formula  symmetry  system  functional  remark  result
tetragonal NbS₂  P4₂/mnm, No. 136  -  TASK  -  DOS within ~0.2 eV of EF 0.471 states/eV per atom
monoclinic C₆H₁₅N₃O₇  P2₁, No. 4  at 0.5 GPa  HISS  -  calculated direct band gap 6.254 eV
monoclinic Lu₂Mo₂C₃  C2/m, No. 12  (001)-plane biaxial strain: -1.5%  LDA  -  calculated energy gap 0.00 eV
tetragonal YRh₂Si₂  I4/mmm, No. 139  -  PET-OMat-S (machine-learned potential)  -  maximum zone-centre vibrational frequency of the computational cell 433.5 cm^-1
trigonal Ga₂AlPAs₂  P3m1, No. 156  -  MACE-MPA-0 (machine-learned potential)  -  single-crystal elastic constant C44 33.70 GPa; νH 0.287; theoretical Vickers hardness (Hv, empirical model) 5.761 GPa; longitudinal wave speed cL in a polycrystal 5.482 km s⁻¹; aggregate shear-wave velocity VS 2.995 km s⁻¹; θD^el 351.8 K
monoclinic In₅P₂N₂Sb  C2, No. 5  -  PBEsol  -  cell volume per atom 22.1 Å³/atom
tetragonal Sr₂HfNiO₆  P4/mmm, No. 123  ordering with P4/mmm symmetry, 67% of pairs unlike  MGGAC  -  DOS within ~0.4 eV of EF 0.385 states/eV per atom
triclinic C₄H₅N₃O₅  P-1, No. 2  (001)-plane biaxial strain: -1.2%  r2SCAN+D4  doubtful  harmonic average of the effective mass of holes over crystal directions 3.619 m_0